DFT results

LDA (VWN) predicts that FeRu3 (space group Pmm2) has a computed VBM–CBM gap of 0.0 eV.
r²SCAN gives Cu2InGaO4 (space group P-6m2) a computed VBM–CBM gap of 0.8 eV.
rev-vdW-DF2 predicts that monoclinic GeSSe (space group P2, monoclinic) (remark: doubtful: it relaxed to a cell whose proportions differ from the given one's by over 8%) has a computed VBM–CBM gap of 0.0 eV.
r²SCAN gives rhombohedral ordered Ge0.75Sn0.25Se0.25Te0.75 (space group R3m, rhombohedral) a computed VBM–CBM gap of 0.6 eV.
PBEsol+D3(BJ) gives triclinic C11H24Cl6Al2Te2 (space group P-1, triclinic) a computed VBM–CBM gap of 4.2 eV.
r²SCAN gives orthorhombic aluminum tetraoxycarbide (space group Cmc2_1, orthorhombic) (+0.5% uniaxial strain along [100]) a computed VBM–CBM gap of 4.3 eV.
HSE predicts that trigonal Pb5SnS3Te3 (space group P3m1, trigonal) (+2.4% uniaxial strain along [0001], other dimensions held) has a computed VBM–CBM gap of 0.8 eV.
HSE gives triclinic Au2HgSiSeTe3 (space group P1, triclinic) a computed VBM–CBM gap of 0.7 eV.
HSE predicts that hexagonal Sc2PtPdGa2 (space group P-6m2, hexagonal) has a computed VBM–CBM gap of 0.0 eV.
ωB97X gives C2H6Br5SeTa (space group Cmc21) a computed VBM–CBM gap of 7.6 eV.
HSE gives Ga2BiO5 (space group C2/c) a computed VBM–CBM gap of 0.0 eV.
HSE predicts that NaAlSe2 (space group I-42d) (-1.6% uniaxial strain along [110]) has a computed VBM–CBM gap of 3.7 eV.